With r2SCAN+rVV10, we obtain for C18H9Cl2N3O3 (space group P-1, no. 2) a me* (DOS) of 14 m₀, an effective conduction band density of states (300 K) of 1.3e+21 cm⁻³, a splitting between the lowest and second-lowest conduction bands of 0.00 eV, a hole effective mass of 4.3 m₀, a density-of-states mass md* for holes of 4.4 m₀ and an effective density of states in the valence band at 300 K of 2.3e+20 cm⁻³. With r2SCAN+U+rVV10, we obtain for TlCaCrCl6 (space group P-31c, no. 163) a me* (DOS) of 6.3 m₀, an effective conduction band density of states (300 K) of 4e+20 cm⁻³, an energy offset of the next same-spin conduction band of 0.00 eV, a hole effective mass of 0.74 m₀, a density-of-states mass md* for holes of 0.71 m₀ and an effective density of states in the valence band at 300 K of 1.5e+19 cm⁻³. With r2SCAN+rVV10, we obtain for SrAu2Br8 (space group I422) a me* (DOS) of 1.2 m₀, an effective conduction band density of states (300 K) of 3.3e+19 cm⁻³, a splitting between the lowest and second-lowest conduction bands of 0.70 eV, a hole effective mass of 2.6 m₀, a density-of-states mass md* for holes of 5.6 m₀ and an effective density of states in the valence band at 300 K of 3.3e+20 cm⁻³. With r2SCAN+rVV10, we obtain for Ca3TeS2 (space group P-3m1, no. 164) a me* (DOS) of 1.0 m₀, an effective conduction band density of states (300 K) of 2.7e+19 cm⁻³, a splitting between the lowest and second-lowest conduction bands of 1.56 eV, a hole effective mass of 0.83 m₀, a density-of-states mass md* for holes of 1.5 m₀ and an effective density of states in the valence band at 300 K of 4.7e+19 cm⁻³. With r2SCAN+U, we obtain for K4Fe3F12 (space group C2/m, no. 12) a me* (DOS) of 21 m₀, an effective conduction band density of states (300 K) of 2.4e+21 cm⁻³, an energy offset of the next same-spin conduction band of 0.00 eV, an E_CBM(opposite spin) − E_CBM of 1.97 eV, a density-of-states mass md* for holes of 18 m₀ and an effective density of states in the valence band at 300 K of 1.9e+21 cm⁻³. With r2SCAN+rVV10, we obtain for C15H10BrClO (space group P-1) a me* (DOS) of 5.4 m₀, an effective conduction band density of states (300 K) of 3.2e+20 cm⁻³, a splitting between the lowest and second-lowest conduction bands of 0.44 eV, a hole effective mass of 8.3 m₀, a density-of-states mass md* for holes of 5.1 m₀ and an effective density of states in the valence band at 300 K of 2.9e+20 cm⁻³. Calculations on HfV2MoO6 (space group R3, no. 146) with r2SCAN+U yield a me* (DOS) of 31 m₀, an effective conduction band density of states (300 K) of 4.4e+21 cm⁻³, an energy offset of the next same-spin conduction band of 1.21 eV, a hole effective mass of 26 m₀, a density-of-states mass md* for holes of 23 m₀ and an effective density of states in the valence band at 300 K of 2.8e+21 cm⁻³. With r2SCAN+rVV10, we obtain for Cs2AgAlCl6 (space group P-3m1) a me* (DOS) of 0.42 m₀, an effective conduction band density of states (300 K) of 6.9e+18 cm⁻³, a splitting between the lowest and second-lowest conduction bands of 0.58 eV, a hole effective mass of 7.8 m₀, a density-of-states mass md* for holes of 16 m₀ and an effective density of states in the valence band at 300 K of 1.5e+21 cm⁻³. Calculations on LiCo2O4 (space group C2/c, no. 15) with r2SCAN+U yield a me* (DOS) of 8.4 m₀, an effective conduction band density of states (300 K) of 6.1e+20 cm⁻³, an energy offset of the next same-spin conduction band of 0.00 eV, a hole effective mass of 3.3 m₀, a density-of-states mass md* for holes of 3.7 m₀ and an effective density of states in the valence band at 300 K of 1.8e+20 cm⁻³. Calculations on K6U2Mo4O21 (space group P-1, no. 2) with DFT (r2SCAN) yield a me* (DOS) of 30 m₀, an effective conduction band density of states (300 K) of 4.1e+21 cm⁻³, a splitting between the lowest and second-lowest conduction bands of 0.00 eV, a hole effective mass of 15 m₀, a density-of-states mass md* for holes of 12 m₀ and an effective density of states in the valence band at 300 K of 1.1e+21 cm⁻³. Calculations on CsCaAlF6 (space group Imma, no. 74) with DFT (r2SCAN) yield a me* (DOS) of 0.52 m₀, an effective conduction band density of states (300 K) of 9.4e+18 cm⁻³, a splitting between the lowest and second-lowest conduction bands of 1.39 eV, a hole effective mass of 9.0 m₀, a density-of-states mass md* for holes of 9.9 m₀ and an effective density of states in the valence band at 300 K of 7.9e+20 cm⁻³. Calculations on K2Zr7Cl18 (space group P-1, no. 2) with r2SCAN+rVV10 yield a me* (DOS) of 4.5 m₀, an effective conduction band density of states (300 K) of 2.4e+20 cm⁻³, an energy offset of the next same-spin conduction band of 0.07 eV, a density-of-states mass md* for holes of 17 m₀, an effective density of states in the valence band at 300 K of 1.8e+21 cm⁻³ and a splitting between the top valence band and the next same-spin band of 0.00 eV. Calculations on Ca4As3 (space group Pbam) with r2SCAN+rVV10 yield a me* (DOS) of 1.3 m₀, an effective conduction band density of states (300 K) of 3.9e+19 cm⁻³, a splitting between the lowest and second-lowest conduction bands of 0.00 eV, a hole effective mass of 0.80 m₀, a density-of-states mass md* for holes of 0.90 m₀ and an effective density of states in the valence band at 300 K of 2.1e+19 cm⁻³. With r2SCAN+U, we obtain for MgSc2V2O8 (space group C2) a me* (DOS) of 7.1 m₀, an effective conduction band density of states (300 K) of 4.8e+20 cm⁻³, an energy offset of the next same-spin conduction band of 0.02 eV, an E_CBM(opposite spin) − E_CBM of 0.75 eV, a hole effective mass of 6.0 m₀ and a density-of-states mass md* for holes of 5.1 m₀. With DFT (r2SCAN), we obtain for hexagonal perovskite Ba3TmRu2O9 a me* (DOS) of 15 m₀, an effective conduction band density of states (300 K) of 1.4e+21 cm⁻³, an energy offset of the next same-spin conduction band of 0.00 eV, a hole effective mass of 4.2 m₀, a density-of-states mass md* for holes of 5.8 m₀ and an effective density of states in the valence band at 300 K of 3.5e+20 cm⁻³. With r2SCAN+rVV10, we obtain for K3SnSe3 (space group P21/c) a me* (DOS) of 1.9 m₀, an effective conduction band density of states (300 K) of 6.3e+19 cm⁻³, a splitting between the lowest and second-lowest conduction bands of 0.13 eV, a hole effective mass of 1.1 m₀, a density-of-states mass md* for holes of 1.7 m₀ and an effective density of states in the valence band at 300 K of 5.5e+19 cm⁻³. Calculations on CaCoO3 (space group P-1, no. 2) with r2SCAN+U yield a me* (DOS) of 14 m₀, an effective conduction band density of states (300 K) of 1.3e+21 cm⁻³, an energy offset of the next same-spin conduction band of 0.00 eV, a hole effective mass of 5.2 m₀, a density-of-states mass md* for holes of 7.2 m₀ and an effective density of states in the valence band at 300 K of 4.8e+20 cm⁻³. Calculations on TlBa2PuF8 (space group I-4m2, no. 119) with DFT (r2SCAN) yield a me* (DOS) of 21 m₀, an effective conduction band density of states (300 K) of 2.5e+21 cm⁻³, an energy offset of the next same-spin conduction band of 0.37 eV, an E_CBM(opposite spin) − E_CBM of 0.02 eV, a density-of-states mass md* for holes of 22 m₀ and an effective density of states in the valence band at 300 K of 2.6e+21 cm⁻³. Calculations on Rb2KAlAs2 (space group Ibam, no. 72) with r2SCAN+rVV10 yield a me* (DOS) of 0.19 m₀, an effective conduction band density of states (300 K) of 2e+18 cm⁻³, a splitting between the lowest and second-lowest conduction bands of 1.11 eV, a hole effective mass of 1.2 m₀, a density-of-states mass md* for holes of 2.1 m₀ and an effective density of states in the valence band at 300 K of 7.5e+19 cm⁻³. With DFT (r2SCAN), we obtain for LiZrRhGe (space group F-43m, no. 216) a me* (DOS) of 9.7 m₀, an effective conduction band density of states (300 K) of 7.5e+20 cm⁻³, a splitting between the lowest and second-lowest conduction bands of 0.21 eV, a hole effective mass of 1.0 m₀, a density-of-states mass md* for holes of 4.9 m₀ and an effective density of states in the valence band at 300 K of 2.7e+20 cm⁻³. Calculations on MgZn3Se4 (space group I-42m) with DFT (r2SCAN) yield a me* (DOS) of 0.15 m₀, an effective conduction band density of states (300 K) of 1.5e+18 cm⁻³, a splitting between the lowest and second-lowest conduction bands of 1.19 eV, a hole effective mass of 0.80 m₀, a density-of-states mass md* for holes of 2.4 m₀ and an effective density of states in the valence band at 300 K of 9.1e+19 cm⁻³. With r2SCAN+U+rVV10, we obtain for (NH4)2Mn(H2P2O7)2·2H2O (space group P-1, no. 2) a me* (DOS) of 0.32 m₀, an effective conduction band density of states (300 K) of 4.6e+18 cm⁻³, an energy offset of the next same-spin conduction band of 2.25 eV, an E_CBM(opposite spin) − E_CBM of 0.11 eV, a hole effective mass of 39 m₀ and a density-of-states mass md* for holes of 12 m₀. With DFT (r2SCAN), we obtain for MgAlVS4 (space group Imma, no. 74) a me* (DOS) of 1.3 m₀, an effective conduction band density of states (300 K) of 3.9e+19 cm⁻³, an energy offset of the next same-spin conduction band of 0.81 eV, a hole effective mass of 4.3 m₀, a density-of-states mass md* for holes of 6.5 m₀ and an effective density of states in the valence band at 300 K of 4.2e+20 cm⁻³. Calculations on CsRbPb2F6 (space group Amm2, no. 38) with DFT (r2SCAN) yield a me* (DOS) of 0.72 m₀, an effective conduction band density of states (300 K) of 1.5e+19 cm⁻³, a splitting between the lowest and second-lowest conduction bands of 0.61 eV, a hole effective mass of 0.84 m₀, a density-of-states mass md* for holes of 0.82 m₀ and an effective density of states in the valence band at 300 K of 1.9e+19 cm⁻³. Calculations on sulvanite-type Cu3VSe4 with DFT (r2SCAN) yield a me* (DOS) of 4.1 m₀, an effective conduction band density of states (300 K) of 2.1e+20 cm⁻³, a splitting between the lowest and second-lowest conduction bands of 0.05 eV, a hole effective mass of 0.76 m₀, a density-of-states mass md* for holes of 1.8 m₀ and an effective density of states in the valence band at 300 K of 6.2e+19 cm⁻³. With r2SCAN+rVV10, we obtain for K3TlCl6 (space group P2_1/c, no. 14) a me* (DOS) of 1.6 m₀, an effective conduction band density of states (300 K) of 4.9e+19 cm⁻³, a splitting between the lowest and second-lowest conduction bands of 0.04 eV, a hole effective mass of 14 m₀, a density-of-states mass md* for holes of 15 m₀ and an effective density of states in the valence band at 300 K of 1.4e+21 cm⁻³. With r2SCAN+U, we obtain for W2O2(PO4)(P2O7) (space group P-1, no. 2) a me* (DOS) of 10 m₀, an effective conduction band density of states (300 K) of 8.5e+20 cm⁻³, an energy offset of the next same-spin conduction band of 0.01 eV, an E_CBM(opposite spin) − E_CBM of 0.01 eV, a hole effective mass of 4.9 m₀ and a density-of-states mass md* for holes of 5.2 m₀. With DFT (r2SCAN), we obtain for RbCdAsO4 (space group R-3, no. 148) a me* (DOS) of 0.45 m₀, an effective conduction band density of states (300 K) of 7.6e+18 cm⁻³, a splitting between the lowest and second-lowest conduction bands of 2.06 eV, a hole effective mass of 7.3 m₀, a density-of-states mass md* for holes of 9.4 m₀ and an effective density of states in the valence band at 300 K of 7.2e+20 cm⁻³. With r2SCAN+rVV10, we obtain for C6H6N2S (space group P2_1/c, no. 14) a me* (DOS) of 18 m₀, an effective conduction band density of states (300 K) of 1.9e+21 cm⁻³, a splitting between the lowest and second-lowest conduction bands of 0.00 eV, a hole effective mass of 8.9 m₀, a density-of-states mass md* for holes of 9.3 m₀ and an effective density of states in the valence band at 300 K of 7.1e+20 cm⁻³. With DFT (r2SCAN), we obtain for Li3Sc3SiS8 (space group R-3m, no. 166) a me* (DOS) of 0.55 m₀, an effective conduction band density of states (300 K) of 1e+19 cm⁻³, a splitting between the lowest and second-lowest conduction bands of 1.07 eV, a hole effective mass of 0.70 m₀, a density-of-states mass md* for holes of 2.2 m₀ and an effective density of states in the valence band at 300 K of 8.4e+19 cm⁻³. Calculations on Ba2PmUO6 (space group Fm-3m, no. 225) with r2SCAN+U yield a me* (DOS) of 10 m₀, an effective conduction band density of states (300 K) of 8.5e+20 cm⁻³, an energy offset of the next same-spin conduction band of 0.00 eV, a density-of-states mass md* for holes of 34 m₀, an effective density of states in the valence band at 300 K of 5e+21 cm⁻³ and a splitting between the top valence band and the next same-spin band of 1.40 eV. Calculations on InGaO3 (space group R-3, no. 148) with DFT (r2SCAN) yield a me* (DOS) of 0.22 m₀, an effective conduction band density of states (300 K) of 2.5e+18 cm⁻³, a splitting between the lowest and second-lowest conduction bands of 3.87 eV, a hole effective mass of 2.7 m₀, a density-of-states mass md* for holes of 12 m₀ and an effective density of states in the valence band at 300 K of 1e+21 cm⁻³.